Relaxed structures from a DFT study of HCOO adsorbed on Mo(110) precovered with 4.5 N(CH3)2 per nm²

They can include metastable forms and reference structures, such as a clean host or a free molecule. Learned potentials proposed many of the starting structures, and made any amorphous part.

A slab (C11H31Mo64N5O2), relaxed in rev-vdW-DF2 with the first 32 atoms held:
113
Lattice="10.9074 0 0 -3.6358 10.2836 0 0 0 25" pbc="T T F"
Mo 0 0 6
Mo 2.727 0 6
Mo 5.454 0 6
Mo 8.181 0 6
Mo -0.909 2.571 6
Mo 1.818 2.571 6
Mo 4.545 2.571 6
Mo 7.272 2.571 6
Mo -1.818 5.142 6
Mo 0.909 5.142 6
Mo 3.636 5.142 6
Mo 6.363 5.142 6
Mo -2.727 7.713 6
Mo 0 7.713 6
Mo 2.727 7.713 6
Mo 5.454 7.713 6
Mo 0.909 1.285 8.226
Mo 3.636 1.285 8.226
Mo 6.363 1.285 8.226
Mo 9.089 1.285 8.226
Mo 0 3.856 8.226
Mo 2.727 3.856 8.226
Mo 5.454 3.856 8.226
Mo 8.181 3.856 8.226
Mo -0.909 6.427 8.226
Mo 1.818 6.427 8.226
Mo 4.545 6.427 8.226
Mo 7.272 6.427 8.226
Mo -1.818 8.998 8.226
Mo 0.909 8.998 8.226
Mo 3.636 8.998 8.226
Mo 6.363 8.998 8.226
Mo 5.44 -0.001 10.434
Mo 4.565 2.564 10.446
Mo 3.617 5.153 10.432
Mo 2.73 7.681 10.412
Mo 2.692 0.034 10.47
Mo 8.156 0.005 10.472
Mo 10.868 0.037 10.504
Mo -0.876 2.534 10.489
Mo 7.293 2.548 10.482
Mo 1.835 2.556 10.462
Mo 0.874 5.164 10.471
Mo 6.344 5.168 10.45
Mo 9.049 5.181 10.497
Mo -2.69 7.687 10.484
Mo 0.011 7.695 10.457
Mo 5.473 7.693 10.477
Mo -0.01 3.87 12.539
Mo 2.707 3.879 12.521
Mo 5.462 3.895 12.524
Mo 8.204 3.878 12.514
Mo -1.847 9.01 12.542
Mo 0.871 9.016 12.491
Mo 3.618 9.025 12.561
Mo 6.425 8.958 12.56
Mo 3.676 1.27 12.67
Mo 6.315 1.363 12.693
Mo 1.85 6.398 12.653
Mo 4.506 6.463 12.654
Mo 0.97 1.335 12.948
Mo 9.183 1.34 12.874
Mo -0.873 6.45 12.931
Mo 7.222 6.46 12.941
O 4.936 9.749 14.049
C 7.345 0.084 14.421
O 7.495 1.451 14.432
N 2.621 1.507 14.533
N 5.594 6.17 14.52
N 0.818 6.72 14.52
N -0.425 1.435 14.635
H 5.673 3.968 14.595
N 8.616 6.428 14.611
H 0.932 8.903 14.582
H 2.612 3.673 14.654
H -0.649 3.534 14.779
H -2.155 8.512 14.928
H 8.229 4.356 14.95
H -0.859 9.768 15.112
H 0.847 4.711 15.173
C 5.365 4.881 15.177
C 1.123 7.987 15.188
H 7.115 9.676 15.152
C 2.779 2.757 15.267
H 5.541 8.173 15.259
C -0.667 2.637 15.422
H 3.301 9.952 15.357
C 2.956 0.477 15.524
H 4.307 4.788 15.461
C 8.524 5.267 15.5
C -2.23 7.582 15.509
H 2.186 8.018 15.493
C 10.526 0.351 15.627
C 1.061 5.709 15.557
C 5.305 7.157 15.577
H 3.795 2.819 15.696
H 4.025 0.551 15.813
H 9.24 2.595 15.894
H 2.119 5.734 15.892
H 4.232 7.121 15.856
H -1.43 5.073 16.016
H 2.055 2.837 16.102
H 5.966 4.774 16.101
H 7.775 7.657 16.14
H 0.506 8.134 16.097
H 9.563 0.268 16.167
H 0.083 2.757 16.227
H -1.359 7.508 16.185
H 7.766 5.448 16.282
H 0.397 0.565 16.378
H 2.36 0.599 16.451
H 0.436 5.902 16.453
H 5.878 6.922 16.496

A slab (C11H31Mo64N5O2), relaxed in rev-vdW-DF2 with the first 32 atoms held:
113
Lattice="10.9074 0 0 -3.6358 10.2836 0 0 0 25" pbc="T T F"
Mo 0 0 6
Mo 2.727 0 6
Mo 5.454 0 6
Mo 8.181 0 6
Mo -0.909 2.571 6
Mo 1.818 2.571 6
Mo 4.545 2.571 6
Mo 7.272 2.571 6
Mo -1.818 5.142 6
Mo 0.909 5.142 6
Mo 3.636 5.142 6
Mo 6.363 5.142 6
Mo -2.727 7.713 6
Mo 0 7.713 6
Mo 2.727 7.713 6
Mo 5.454 7.713 6
Mo 0.909 1.285 8.226
Mo 3.636 1.285 8.226
Mo 6.363 1.285 8.226
Mo 9.089 1.285 8.226
Mo 0 3.856 8.226
Mo 2.727 3.856 8.226
Mo 5.454 3.856 8.226
Mo 8.181 3.856 8.226
Mo -0.909 6.427 8.226
Mo 1.818 6.427 8.226
Mo 4.545 6.427 8.226
Mo 7.272 6.427 8.226
Mo -1.818 8.998 8.226
Mo 0.909 8.998 8.226
Mo 3.636 8.998 8.226
Mo 6.363 8.998 8.226
Mo 8.166 0.007 10.447
Mo 3.623 5.141 10.418
Mo 2.756 7.689 10.45
Mo 1.789 10.274 10.393
Mo 2.689 0.022 10.477
Mo 10.869 0.026 10.478
Mo -0.899 2.548 10.524
Mo 1.821 2.556 10.453
Mo 4.556 2.557 10.455
Mo 7.283 2.567 10.479
Mo 0.878 5.173 10.469
Mo 6.341 5.154 10.474
Mo 9.062 5.199 10.454
Mo -2.697 7.678 10.511
Mo 0.017 7.699 10.456
Mo 5.486 7.679 10.473
Mo -0.011 3.948 12.539
Mo 2.696 3.883 12.519
Mo -1.824 9.008 12.548
Mo 0.899 9.007 12.499
Mo 3.663 8.998 12.532
Mo 6.371 9.042 12.521
Mo 3.611 1.243 12.649
Mo 6.351 1.169 12.564
Mo 5.412 3.85 12.587
Mo 8.142 3.959 12.587
Mo 1.859 6.408 12.666
Mo 4.569 6.398 12.671
Mo 9.144 1.404 12.821
Mo 0.952 1.301 12.897
Mo -0.855 6.445 12.976
Mo 7.261 6.444 12.96
O 5.801 2.432 14.229
O 8.121 2.655 14.307
N 2.575 1.622 14.499
C 7.026 1.856 14.512
N 0.831 6.798 14.532
N -0.442 1.293 14.571
H 2.541 3.811 14.555
N 5.543 6.505 14.581
H 0.69 8.978 14.555
N -2.242 6.494 14.659
H 4.842 8.522 14.753
H -2.315 8.609 14.822
H 6.71 9.477 14.816
H -0.347 3.377 14.944
C 2.857 2.907 15.14
H 6.051 4.501 15.104
H 8.613 4.425 15.192
C 1.061 8.106 15.152
H -1.028 9.912 15.198
H 0.886 4.818 15.286
C 10.274 0.117 15.411
H 3.926 2.991 15.391
C 5.01 7.622 15.375
H 2.129 8.27 15.381
H 7.04 1.317 15.473
C -0.406 2.425 15.498
C 5.525 5.369 15.515
C -2.29 7.711 15.463
C 2.811 0.635 15.562
C 8.747 5.406 15.649
C 1.176 5.827 15.584
H 4.483 5.081 15.75
H 2.265 5.835 15.79
H 4.041 7.337 15.827
H 9.28 0.145 15.903
H 3.863 0.679 15.913
H 9.592 2.467 16.124
H 2.277 3.034 16.076
H 7.706 7.738 16.09
H -1.422 7.775 16.143
H 0.496 8.211 16.101
H 0.135 0.046 16.207
H 0.464 2.341 16.17
H -1.191 5.427 16.17
H 5.688 7.897 16.209
H 2.165 0.839 16.44
H 7.971 5.536 16.423
H 6.005 5.643 16.474
H 0.668 6.082 16.536

A slab (C11H31Mo64N5O2), relaxed in rev-vdW-DF2 with the first 32 atoms held:
113
Lattice="10.9074 0 0 -3.6358 10.2836 0 0 0 25" pbc="T T F"
Mo 0 0 6
Mo 2.727 0 6
Mo 5.454 0 6
Mo 8.181 0 6
Mo -0.909 2.571 6
Mo 1.818 2.571 6
Mo 4.545 2.571 6
Mo 7.272 2.571 6
Mo -1.818 5.142 6
Mo 0.909 5.142 6
Mo 3.636 5.142 6
Mo 6.363 5.142 6
Mo -2.727 7.713 6
Mo 0 7.713 6
Mo 2.727 7.713 6
Mo 5.454 7.713 6
Mo 0.909 1.285 8.226
Mo 3.636 1.285 8.226
Mo 6.363 1.285 8.226
Mo 9.089 1.285 8.226
Mo 0 3.856 8.226
Mo 2.727 3.856 8.226
Mo 5.454 3.856 8.226
Mo 8.181 3.856 8.226
Mo -0.909 6.427 8.226
Mo 1.818 6.427 8.226
Mo 4.545 6.427 8.226
Mo 7.272 6.427 8.226
Mo -1.818 8.998 8.226
Mo 0.909 8.998 8.226
Mo 3.636 8.998 8.226
Mo 6.363 8.998 8.226
Mo -0.896 2.546 10.437
Mo 0.905 5.155 10.443
Mo -2.717 7.691 10.425
Mo 7.269 10.279 10.447
Mo 2.699 0.02 10.467
Mo 5.417 0.027 10.469
Mo 8.145 0.026 10.469
Mo 4.579 2.543 10.485
Mo 1.808 2.583 10.476
Mo 7.295 2.557 10.452
Mo -1.793 5.128 10.477
Mo 3.616 5.16 10.457
Mo 6.334 5.163 10.479
Mo -0.007 7.715 10.46
Mo 2.755 7.692 10.48
Mo 5.472 7.7 10.456
Mo 5.45 3.849 12.534
Mo 2.749 3.89 12.508
Mo 8.171 3.854 12.523
Mo 0.933 8.998 12.544
Mo 3.629 9.037 12.536
Mo 6.329 9.008 12.509
Mo -0.92 6.416 12.593
Mo 0.887 1.349 12.669
Mo 9.085 1.276 12.677
Mo 7.264 6.396 12.657
Mo 1.861 6.49 12.651
Mo -1.828 8.982 12.653
Mo 3.651 1.289 12.799
Mo 0.016 3.888 12.796
Mo 6.376 1.279 12.908
Mo 4.582 6.448 12.868
O 2.08 1.296 14.418
N 7.949 1.544 14.511
N 3.042 6.298 14.486
N 6.159 6.699 14.5
C 1.391 0.102 14.553
N 4.909 1.088 14.556
H 7.999 3.73 14.616
H -1.346 5.975 14.647
H 6.193 8.873 14.598
H 2.813 4.153 14.694
O -1.569 9.233 14.664
H 1.175 9.212 14.699
N -0.096 4.245 14.789
H 3.16 8.354 14.955
H 4.892 3.137 15.076
H 6.069 4.683 15.109
H 4.365 9.805 15.123
H 0.539 0.196 15.248
C 7.956 2.811 15.246
C -0.456 5.564 15.24
H 0.361 6.31 15.183
C 6.405 7.959 15.207
C 2.948 5.081 15.293
C 1.147 10.131 15.327
C 8.136 0.52 15.549
C 4.7 2.16 15.538
H -0.124 2.279 15.532
C 6.322 5.663 15.526
C 3.019 7.391 15.463
H 7.45 8.025 15.558
C 0.197 3.285 15.841
H 3.657 2.149 15.907
H 7.05 2.925 15.861
H 8.823 2.868 15.917
H 3.848 4.927 15.911
H 7.365 5.626 15.902
H 0.19 10.103 15.873
H 9.153 0.577 15.988
H 2.082 5.141 15.973
H 2.053 7.431 16.006
H 1.975 10.021 16.049
H 1.277 3.205 16.062
H 5.728 8.073 16.077
H 3.817 7.262 16.219
H -0.847 5.565 16.279
H 7.417 0.66 16.379
H 5.366 2.03 16.412
H 5.67 5.866 16.399
H -0.314 3.559 16.784

A slab (C11H31Mo64N5O2), relaxed in rev-vdW-DF2 with the first 32 atoms held:
113
Lattice="10.9074 0 0 -3.6358 10.2836 0 0 0 25" pbc="T T F"
Mo 0 0 6
Mo 2.727 0 6
Mo 5.454 0 6
Mo 8.181 0 6
Mo -0.909 2.571 6
Mo 1.818 2.571 6
Mo 4.545 2.571 6
Mo 7.272 2.571 6
Mo -1.818 5.142 6
Mo 0.909 5.142 6
Mo 3.636 5.142 6
Mo 6.363 5.142 6
Mo -2.727 7.713 6
Mo 0 7.713 6
Mo 2.727 7.713 6
Mo 5.454 7.713 6
Mo 0.909 1.285 8.226
Mo 3.636 1.285 8.226
Mo 6.363 1.285 8.226
Mo 9.089 1.285 8.226
Mo 0 3.856 8.226
Mo 2.727 3.856 8.226
Mo 5.454 3.856 8.226
Mo 8.181 3.856 8.226
Mo -0.909 6.427 8.226
Mo 1.818 6.427 8.226
Mo 4.545 6.427 8.226
Mo 7.272 6.427 8.226
Mo -1.818 8.998 8.226
Mo 0.909 8.998 8.226
Mo 3.636 8.998 8.226
Mo 6.363 8.998 8.226
Mo 2.744 0.003 10.438
Mo -1.805 5.144 10.429
Mo 6.371 5.133 10.431
Mo 5.436 7.705 10.426
Mo 1.823 10.26 10.441
Mo 10.896 0.006 10.499
Mo 1.809 2.578 10.471
Mo 4.537 2.6 10.514
Mo 7.289 2.556 10.494
Mo 9.987 2.574 10.455
Mo 0.923 5.127 10.476
Mo 3.661 5.116 10.46
Mo -2.726 7.726 10.472
Mo -0.03 7.728 10.464
Mo 2.71 7.723 10.46
Mo 4.562 10.265 10.473
Mo 3.629 1.22 12.537
Mo 0.981 1.268 12.516
Mo 8.229 3.927 12.543
Mo 1.82 6.431 12.522
Mo 4.572 6.409 12.522
Mo 7.243 6.422 12.513
Mo 6.443 1.295 12.594
Mo 0.01 3.921 12.627
Mo -0.871 6.461 12.665
Mo -1.821 8.896 12.716
Mo 0.922 9.049 12.68
Mo 3.573 8.97 12.665
Mo 6.29 9.034 12.665
Mo 5.44 3.808 12.764
Mo 9.125 1.237 12.91
Mo 2.723 3.977 12.91
O 6.479 2.583 14.289
O 8.794 2.887 14.35
C 7.724 2.045 14.541
N 1.1 3.859 14.481
H 7.085 6.804 14.526
N -1.72 7.451 14.466
N 2.163 8.947 14.51
N 4.175 4.043 14.551
N 6.197 10.031 14.577
H 1.477 1.798 14.724
H 4.605 6.159 14.736
H 2.521 6.858 14.726
H -2.576 10.198 14.763
H 5.444 0.716 14.947
H 0.65 5.887 14.868
H 4.203 9.576 15.04
H 3.754 2.018 15.06
C 8.064 6.733 15.09
H 0.05 8.327 15.136
C 0.96 2.625 15.247
C 4.516 5.23 15.34
H 8.307 5.677 15.299
C 2.416 7.769 15.343
H -0.106 2.394 15.401
C 0.727 4.931 15.405
C -3.484 10.038 15.377
H 7.747 1.543 15.518
C 4.083 2.956 15.537
C 5.179 9.593 15.53
C 1.895 10.04 15.463
C -0.854 7.891 15.564
H 5.494 5.085 15.843
H -0.261 4.716 15.861
H 3.36 7.874 15.907
H 5.412 8.578 15.909
H 7.535 9.069 15.885
H 5.055 2.773 16.026
H 0.951 9.865 16.013
H 3.755 5.434 16.119
H 7.769 7.203 16.05
H 1.616 7.606 16.087
H 0.116 0.522 16.173
H 1.441 2.691 16.243
H 1.465 5.035 16.228
H -0.588 7.055 16.239
H -1.355 8.659 16.185
H 2.693 10.115 16.228
H 3.353 3.223 16.32
H 5.138 10.264 16.414

A slab (C11H31Mo64N5O2), relaxed in rev-vdW-DF2 with the first 32 atoms held:
113
Lattice="10.9074 0 0 -3.6358 10.2836 0 0 0 25" pbc="T T F"
Mo 0 0 6
Mo 2.727 0 6
Mo 5.454 0 6
Mo 8.181 0 6
Mo -0.909 2.571 6
Mo 1.818 2.571 6
Mo 4.545 2.571 6
Mo 7.272 2.571 6
Mo -1.818 5.142 6
Mo 0.909 5.142 6
Mo 3.636 5.142 6
Mo 6.363 5.142 6
Mo -2.727 7.713 6
Mo 0 7.713 6
Mo 2.727 7.713 6
Mo 5.454 7.713 6
Mo 0.909 1.285 8.226
Mo 3.636 1.285 8.226
Mo 6.363 1.285 8.226
Mo 9.089 1.285 8.226
Mo 0 3.856 8.226
Mo 2.727 3.856 8.226
Mo 5.454 3.856 8.226
Mo 8.181 3.856 8.226
Mo -0.909 6.427 8.226
Mo 1.818 6.427 8.226
Mo 4.545 6.427 8.226
Mo 7.272 6.427 8.226
Mo -1.818 8.998 8.226
Mo 0.909 8.998 8.226
Mo 3.636 8.998 8.226
Mo 6.363 8.998 8.226
Mo -0.873 2.572 10.43
Mo 4.553 2.553 10.432
Mo -1.799 5.126 10.438
Mo 0.917 5.147 10.436
Mo -2.732 7.726 10.42
Mo -3.623 10.28 10.43
Mo 8.194 -0.001 10.47
Mo 1.8 2.582 10.46
Mo 7.244 2.58 10.483
Mo 3.676 5.127 10.482
Mo 6.331 5.151 10.468
Mo -0.011 7.721 10.487
Mo 2.719 7.729 10.496
Mo 5.418 7.727 10.499
Mo 1.841 10.245 10.488
Mo -0.9 10.272 10.475
Mo 3.654 1.305 12.532
Mo 8.253 3.811 12.526
Mo 2.792 3.874 12.528
Mo 1.816 6.397 12.548
Mo 7.326 6.401 12.502
Mo 9.082 1.213 12.591
Mo -0.876 6.356 12.558
Mo -1.86 9.04 12.632
Mo 0.93 1.36 12.673
Mo 6.307 1.367 12.666
Mo -0.068 3.798 12.687
Mo 6.475 8.959 12.684
Mo 4.599 6.435 12.777
Mo 5.456 3.897 12.889
Mo 0.802 8.976 12.907
Mo 3.532 8.956 12.854
O 7.699 0.467 13.818
C 4.936 8.26 14.266
H 7.63 5.716 14.39
N 5.867 2.489 14.513
N 0.466 2.617 14.473
H 2.341 6.386 14.546
N -0.911 8.88 14.54
N 5.467 5.39 14.556
N 2.159 8.571 14.558
O 5.99 9.054 14.62
H 2.346 3.598 14.712
H 4.075 1.382 14.82
H -0.72 6.734 14.763
H 9.554 1.565 14.915
H 7.842 3.211 14.862
H 2.278 0.632 14.956
C 6.74 5.914 15.07
H 4.697 7.575 15.096
C 2.13 7.269 15.212
H 5.967 0.255 15.255
C 4.706 2.13 15.34
C 1.488 3.237 15.313
H 6.679 6.98 15.348
C -1.1 7.639 15.297
C -0.548 2.122 15.416
C 7.007 2.722 15.404
H 3.609 4.962 15.503
H -2.166 7.489 15.54
C -1.339 9.943 15.468
H 4.076 2.985 15.587
H 1.187 7.084 15.74
C 2.258 9.535 15.658
H 7.404 1.771 15.803
C 4.632 5.255 15.757
H -2.364 9.74 15.835
H 1.076 4.107 15.864
H -1.005 2.956 15.986
H 7.075 5.36 15.968
H 2.938 7.204 15.96
H -0.087 1.424 16.142
H 1.898 2.524 16.058
H 3.175 9.341 16.249
H 5.016 1.658 16.291
H 6.732 3.366 16.255
H 4.594 6.211 16.316
H -0.553 7.668 16.262
H 1.387 9.459 16.335
H -0.668 10.008 16.349
H 5.061 4.522 16.461

A slab (C10H30Mo64N5), relaxed in rev-vdW-DF2 with the first 32 atoms held:
109
Lattice="10.9074 0 0 -3.6358 10.2836 0 0 0 25" pbc="T T F"
Mo 0 0 6
Mo 2.727 0 6
Mo 5.454 0 6
Mo 8.181 0 6
Mo -0.909 2.571 6
Mo 1.818 2.571 6
Mo 4.545 2.571 6
Mo 7.272 2.571 6
Mo -1.818 5.142 6
Mo 0.909 5.142 6
Mo 3.636 5.142 6
Mo 6.363 5.142 6
Mo -2.727 7.713 6
Mo 0 7.713 6
Mo 2.727 7.713 6
Mo 5.454 7.713 6
Mo 0.909 1.285 8.226
Mo 3.636 1.285 8.226
Mo 6.363 1.285 8.226
Mo 9.089 1.285 8.226
Mo 0 3.856 8.226
Mo 2.727 3.856 8.226
Mo 5.454 3.856 8.226
Mo 8.181 3.856 8.226
Mo -0.909 6.427 8.226
Mo 1.818 6.427 8.226
Mo 4.545 6.427 8.226
Mo 7.272 6.427 8.226
Mo -1.818 8.998 8.226
Mo 0.909 8.998 8.226
Mo 3.636 8.998 8.226
Mo 6.363 8.998 8.226
Mo 5.448 0.018 10.447
Mo 8.172 0.005 10.447
Mo 3.617 5.152 10.441
Mo 0.021 7.702 10.446
Mo 2.741 7.704 10.437
Mo 2.7 0.027 10.481
Mo 10.884 0.015 10.467
Mo -0.88 2.54 10.482
Mo 1.837 2.554 10.457
Mo 4.56 2.562 10.453
Mo 7.285 2.56 10.455
Mo 0.874 5.171 10.47
Mo 6.346 5.159 10.477
Mo 9.055 5.178 10.482
Mo -2.691 7.675 10.491
Mo 5.48 7.684 10.472
Mo 5.472 3.821 12.536
Mo -0.008 3.874 12.531
Mo 2.698 3.862 12.519
Mo -1.818 8.978 12.54
Mo 0.9 9.017 12.529
Mo 3.641 9.021 12.535
Mo 6.389 8.988 12.532
Mo 6.383 1.281 12.61
Mo 8.197 3.844 12.552
Mo 3.652 1.244 12.683
Mo 9.085 1.335 12.702
Mo 1.834 6.397 12.671
Mo 4.494 6.447 12.655
Mo 0.928 1.288 12.896
Mo -0.9 6.439 12.935
Mo 7.195 6.44 12.93
N 10.293 1.142 14.506
N 2.504 1.486 14.506
N 5.496 6.245 14.538
N 0.763 6.701 14.525
H 2.613 3.651 14.64
N 8.584 6.271 14.604
H 0.783 8.883 14.619
H 5.802 4.105 14.714
H 6.665 9.286 14.695
H 8.344 4.139 14.803
H -0.52 3.192 14.984
H 4.877 8.229 14.991
H 0.772 4.68 15.146
H -2.338 8.33 15.068
H -1.132 9.732 15.056
C 1.013 7.969 15.217
C 2.704 2.725 15.254
C 5.365 4.977 15.262
C 6.494 10.206 15.294
C 8.571 5.044 15.404
C 2.663 0.429 15.512
C -0.72 2.233 15.478
H 4.307 4.775 15.489
C 1.002 5.672 15.546
C 5.018 7.263 15.491
H 2.067 8.049 15.54
C -2.344 7.362 15.583
H 3.708 2.733 15.716
H 5.481 10.158 15.735
H 3.684 0.448 15.946
H 9.173 2.277 15.923
H -1.372 4.873 15.905
H 2.061 5.675 15.876
H 4.039 6.958 15.909
H 1.951 2.847 16.058
H 0.37 8.08 16.113
H 7.234 10.15 16.118
H 5.907 4.997 16.228
H 7.801 5.103 16.192
H 7.657 7.314 16.213
H 1.944 0.566 16.345
H 0.005 2.094 16.305
H -1.471 7.304 16.259
H 5.711 7.39 16.347
H 0.384 5.859 16.448
